Computed values

DFT-r2SCAN gives the NbAl₃/ZnO(0001̄) contact an interfacial energy per unit area (γ_int) of -2.89 J/m².
DFT-r2SCAN gives the ScSe/β-Ga₂O₃(001) contact an interfacial energy per unit area (γ_int) of -3.16 J/m².
DFT-r2SCAN predicts that the Ni₃Si/6H-SiC(0001) contact has an interfacial energy per unit area (γ_int) of 1.58 J/m².
DFT-r2SCAN predicts that the MnSi/Si(001) contact, with interfacial Te has an interfacial energy per unit area (γ_int) of 1.81 J/m².